diamond cubic Si (Fd-3m), Ca migration by the interstitial mechanism, path: the lowest for long-range travel, charge +2 / GGA-PBEsol (remark: the same calculation in r2SCAN missed its lab check) / migration volume (positive if pressure raises the barrier) 3.3 Å^3 / strain derivative of the migration barrier for biaxial strain in the (001) plane (tensile positive) -23 meV/% / (∂E_m/∂ε)_min over orientations, uniaxial stress along [110], tension positive -68 meV/% / largest (most positive) strain coefficient of the migration energy among orientations, under uniaxial tension along [110] 47 meV/%
zircon-type HfSiO₄, boron hopping between interstitial positions, path: the lowest for long-range travel along one line, charge -1 / GGA-PBEsol (remark: a rival form or path lies close; not checked against measurements) / migration volume (positive if pressure raises the barrier) -7.9 Å^3 / strain derivative of the migration barrier for biaxial strain in the (001) plane (tensile positive) 198 meV/% / (∂E_m/∂ε)_min over orientations, uniaxial stress along [100], tension positive -14 meV/% / largest (most positive) strain coefficient of the migration energy among orientations, under uniaxial tension along [100] 200 meV/%
bixbyite In2O3 (Ia-3), S migration by the vacancy mechanism, path: the lowest for long-range travel, on O's site, paired with a vacancy of O, charge +2 / GGA-PBEsol (remark: a rival form or path lies close; not checked against measurements) / migration volume (positive if pressure raises the barrier) 8.3 Å^3 / strain derivative of the migration barrier for biaxial strain in the (001) plane (tensile positive), minimum over orientations -127 meV/% / dE_m/dε for in-plane biaxial strain, (001) plane (ε > 0 in tension, max. over orientations) -40 meV/% / (∂E_m/∂ε)_min over orientations, uniaxial stress along [110], tension positive -106 meV/% / largest (most positive) strain coefficient of the migration energy among orientations, under uniaxial tension along [110] 37 meV/%
MnP-type NiSi, diffusion of nickel-site manganese via nickel vacancies, path: the lowest for long-range travel / r²SCAN (remark: a rival form or path lies close; not checked against measurements) / migration volume (positive if pressure raises the barrier) 3.4 Å^3 / strain derivative of the migration barrier for biaxial strain in the (001) plane (tensile positive) 1 meV/% / change in migration barrier per unit tensile strain, uniaxial stress along [100] 36 meV/%
monoclinic HfO₂, magnesium hopping between interstitial positions, path: the lowest for long-range travel within one plane, charge +2 / GGA-PBEsol (remark: a rival form or path lies close; not checked against measurements) / migration volume (positive if pressure raises the barrier) 12.1 Å^3 / strain derivative of the migration barrier for biaxial strain in the (001) plane (tensile positive) -118 meV/% / change in migration barrier per unit tensile strain, uniaxial stress along [100] -68 meV/%
4H-SiC, platinum hopping between interstitial positions, path: the lowest for long-range travel within one plane, charge +2 / GGA-PBEsol (remark: a rival form or path lies close; not checked against measurements) / migration volume (positive if pressure raises the barrier) -0.1 Å^3 / strain derivative of the migration barrier for biaxial strain in the (001) plane (tensile positive) 76 meV/% / (∂E_m/∂ε)_min over orientations, uniaxial stress along [100], tension positive -17 meV/% / largest (most positive) strain coefficient of the migration energy among orientations, under uniaxial tension along [100] 124 meV/%
delta-TiN, diffusion of titanium-site palladium via titanium vacancies, path: the lowest for long-range travel / GGA-PBEsol (remark: a rival form or path lies close; not checked against measurements) / migration volume (positive if pressure raises the barrier) 5.1 Å^3 / strain derivative of the migration barrier for biaxial strain in the (001) plane (tensile positive), minimum over orientations -183 meV/% / dE_m/dε for in-plane biaxial strain, (001) plane (ε > 0 in tension, max. over orientations) -135 meV/% / (∂E_m/∂ε)_min over orientations, uniaxial stress along [100], tension positive -78 meV/% / largest (most positive) strain coefficient of the migration energy among orientations, under uniaxial tension along [100] -39 meV/%
wurtzite AlN (P6₃mc, hexagonal), diffusion of aluminum-site silicon via aluminum vacancies, path: the lowest for long-range travel within one plane, charge -2 / HSE (remark: a rival form or path lies close; not checked against measurements) / migration volume (positive if pressure raises the barrier) -4.6 Å^3 / strain derivative of the migration barrier for biaxial strain in the (001) plane (tensile positive) 106 meV/% / (∂E_m/∂ε)_min over orientations, uniaxial stress along [100], tension positive -13 meV/% / largest (most positive) strain coefficient of the migration energy among orientations, under uniaxial tension along [100] 139 meV/%
Nb (Im-3m, cubic), diffusion of niobium-site manganese via niobium vacancies, path: the lowest for long-range travel / RPBE (remark: an unconfirmed saddle; the same calculation in PBEsol missed its lab check) / migration volume (positive if pressure raises the barrier) 5.7 Å^3 / strain derivative of the migration barrier for biaxial strain in the (110) plane (tensile positive), minimum over orientations -90 meV/% / dE_m/dε for in-plane biaxial strain, (110) plane (ε > 0 in tension, max. over orientations) 30 meV/% / change in migration barrier per unit tensile strain, uniaxial stress along [100] -17 meV/%
zinc-blende SiGe (F-43m), Co migration by the interstitial mechanism, an ordered alloy, path: the lowest for long-range travel, charge +1 / GGA-PBEsol (remark: a rival form or path lies close; not checked against measurements) / migration volume (positive if pressure raises the barrier) 0.4 Å^3 / strain derivative of the migration barrier for biaxial strain in the (001) plane (tensile positive), minimum over orientations -2 meV/% / dE_m/dε for in-plane biaxial strain, (001) plane (ε > 0 in tension, max. over orientations) -2 meV/% / (∂E_m/∂ε)_min over orientations, uniaxial stress along [110], tension positive -15 meV/% / largest (most positive) strain coefficient of the migration energy among orientations, under uniaxial tension along [110] 12 meV/%
fcc Co, Va_Co migration, path: a nearest-neighbour hop / RPBE (remark: this method missed its lab check) / migration volume (positive if pressure raises the barrier) 1.6 Å^3 / strain derivative of the migration barrier for biaxial strain in the (111) plane (tensile positive), minimum over orientations -37 meV/% / dE_m/dε for in-plane biaxial strain, (111) plane (ε > 0 in tension, max. over orientations) -18 meV/% / (∂E_m/∂ε)_min over orientations, uniaxial stress along [100], tension positive -70 meV/% / largest (most positive) strain coefficient of the migration energy among orientations, under uniaxial tension along [100] 28 meV/%
HfZrO4 (Pc), N migration by the interstitial mechanism, an ordered alloy, path: the lowest for long-range travel along one line, charge -3 / HSE (remark: a rival form or path lies close; not checked against measurements) / migration volume (positive if pressure raises the barrier) -3.5 Å^3 / strain derivative of the migration barrier for biaxial strain in the (001) plane (tensile positive) 155 meV/% / change in migration barrier per unit tensile strain, uniaxial stress along [100] 80 meV/%
zinc-blende InP, diffusion of indium-site boron via indium vacancies, path: the lowest for long-range travel, charge -3 / GGA-PBEsol (remark: the same calculation in r2SCAN missed its lab check) / migration volume (positive if pressure raises the barrier) 15.6 Å^3 / strain derivative of the migration barrier for biaxial strain in the (001) plane (tensile positive), minimum over orientations -78 meV/% / dE_m/dε for in-plane biaxial strain, (001) plane (ε > 0 in tension, max. over orientations) -35 meV/% / (∂E_m/∂ε)_min over orientations, uniaxial stress along [110], tension positive -55 meV/% / largest (most positive) strain coefficient of the migration energy among orientations, under uniaxial tension along [110] 16 meV/%
C (Fd-3m), As migration by the vacancy mechanism, path: the lowest for long-range travel, on C's site, paired with a vacancy of C, charge -1 / r²SCAN (remark: depends on the cell's size; a rival form or path lies close; this method missed its lab check) / migration volume (positive if pressure raises the barrier) 4.9 Å^3 / strain derivative of the migration barrier for biaxial strain in the (001) plane (tensile positive), minimum over orientations -438 meV/% / dE_m/dε for in-plane biaxial strain, (001) plane (ε > 0 in tension, max. over orientations) 144 meV/% / (∂E_m/∂ε)_min over orientations, uniaxial stress along [110], tension positive -289 meV/% / largest (most positive) strain coefficient of the migration energy among orientations, under uniaxial tension along [110] 337 meV/%
α-Al₂O₃ (R-3c, rhombohedral), silicon hopping between interstitial positions, path: the lowest for long-range travel, charge +4 / HSE (remark: depends on the cell's size; a rival form or path lies close; not checked against measurements) / migration volume (positive if pressure raises the barrier) 6.0 Å^3 / strain derivative of the migration barrier for biaxial strain in the (001) plane (tensile positive) -61 meV/% / (∂E_m/∂ε)_min over orientations, uniaxial stress along [100], tension positive -88 meV/% / largest (most positive) strain coefficient of the migration energy among orientations, under uniaxial tension along [100] 23 meV/%
fcc Ir (Fm-3m), Sn migration by the vacancy mechanism, path: the lowest for long-range travel, on Ir's site, paired with a vacancy of Ir / r²SCAN (remark: the same calculation in PBEsol missed its lab check) / migration volume (positive if pressure raises the barrier) 3.4 Å^3 / strain derivative of the migration barrier for biaxial strain in the (111) plane (tensile positive), minimum over orientations -158 meV/% / dE_m/dε for in-plane biaxial strain, (111) plane (ε > 0 in tension, max. over orientations) -92 meV/% / (∂E_m/∂ε)_min over orientations, uniaxial stress along [100], tension positive -176 meV/% / largest (most positive) strain coefficient of the migration energy among orientations, under uniaxial tension along [100] 35 meV/%
cubic Sc₂O₃, boron hopping between interstitial positions, path: the lowest for long-range travel, charge +3 / HSE (remark: a rival form or path lies close; not checked against measurements) / migration volume (positive if pressure raises the barrier) -2.0 Å^3 / strain derivative of the migration barrier for biaxial strain in the (001) plane (tensile positive), minimum over orientations -77 meV/% / dE_m/dε for in-plane biaxial strain, (001) plane (ε > 0 in tension, max. over orientations) 109 meV/% / (∂E_m/∂ε)_min over orientations, uniaxial stress along [110], tension positive -38 meV/% / largest (most positive) strain coefficient of the migration energy among orientations, under uniaxial tension along [110] 107 meV/%
C54-TiSi₂, carbon hopping between interstitial positions, path: the lowest for long-range travel along one line / r²SCAN (remark: a rival form or path lies close; not checked against measurements) / migration volume (positive if pressure raises the barrier) 6.5 Å^3 / strain derivative of the migration barrier for biaxial strain in the (001) plane (tensile positive) -269 meV/% / change in migration barrier per unit tensile strain, uniaxial stress along [100] -80 meV/%
beta-Ga₂O₃, chlorine hopping between interstitial positions, path: the lowest for long-range travel along one line, charge -1 / r²SCAN (remark: a rival form or path lies close; not checked against measurements) / migration volume (positive if pressure raises the barrier) 0.0 Å^3 / strain derivative of the migration barrier for biaxial strain in the (001) plane (tensile positive) -17 meV/% / change in migration barrier per unit tensile strain, uniaxial stress along [100] 26 meV/%
rock-salt ZrN (Fm-3m), C migration by the vacancy mechanism, path: the lowest for long-range travel, on N's site, paired with a vacancy of N / r²SCAN (remark: a rival form or path lies close; not checked against measurements) / migration volume (positive if pressure raises the barrier) 4.7 Å^3 / strain derivative of the migration barrier for biaxial strain in the (001) plane (tensile positive), minimum over orientations -385 meV/% / dE_m/dε for in-plane biaxial strain, (001) plane (ε > 0 in tension, max. over orientations) 10 meV/% / (∂E_m/∂ε)_min over orientations, uniaxial stress along [100], tension positive -159 meV/% / largest (most positive) strain coefficient of the migration energy among orientations, under uniaxial tension along [100] 167 meV/%
CuAu-I ordered InGaAs2 (P-4m2), Ge migration by the interstitial mechanism, an ordered alloy, path: the lowest for long-range travel within one plane, charge +2 / GGA-PBEsol (remark: a rival form or path lies close; not checked against measurements) / migration volume (positive if pressure raises the barrier) 1.2 Å^3 / strain derivative of the migration barrier for biaxial strain in the (001) plane (tensile positive) -32 meV/% / lowest slope of migration energy versus tensile strain among orientations, uniaxial stress along [100] (tetragonal axes) -70 meV/% / largest (most positive) strain coefficient of the migration barrier over all orientations, uniaxial tension along tetragonal [100] 41 meV/%
Ge-I, argon hopping between interstitial positions, path: the lowest for long-range travel, charge 0 / GGA-PBEsol (remark: the same calculation in r2SCAN missed its lab check) / migration volume (positive if pressure raises the barrier) 2.8 Å^3 / strain derivative of the migration barrier for biaxial strain in the (001) plane (tensile positive) -14 meV/% / (∂E_m/∂ε)_min over orientations, uniaxial stress along [110], tension positive -69 meV/% / largest (most positive) strain coefficient of the migration energy among orientations, under uniaxial tension along [110] 56 meV/%
bcc Mo, diffusion of molybdenum-site tantalum via molybdenum vacancies, path: the lowest for long-range travel / GGA-PBEsol (remark: a rival form or path lies close; this method missed its lab check) / migration volume (positive if pressure raises the barrier) 0.0 Å^3 / strain derivative of the migration barrier for biaxial strain in the (110) plane (tensile positive), minimum over orientations -48 meV/% / dE_m/dε for in-plane biaxial strain, (110) plane (ε > 0 in tension, max. over orientations) 51 meV/% / (∂E_m/∂ε)_min over orientations, uniaxial stress along [100], tension positive -1 meV/% / largest (most positive) strain coefficient of the migration energy among orientations, under uniaxial tension along [100] 1 meV/%
fcc Ag, diffusion of silver-site ruthenium via silver vacancies, path: the lowest for long-range travel / r²SCAN (remark: a rival form or path lies close; the same calculation in PBEsol missed its lab check) / migration volume (positive if pressure raises the barrier) 3.6 Å^3 / strain derivative of the migration barrier for biaxial strain in the (111) plane (tensile positive), minimum over orientations -27 meV/% / dE_m/dε for in-plane biaxial strain, (111) plane (ε > 0 in tension, max. over orientations) -23 meV/% / (∂E_m/∂ε)_min over orientations, uniaxial stress along [100], tension positive -68 meV/% / largest (most positive) strain coefficient of the migration energy among orientations, under uniaxial tension along [100] 29 meV/%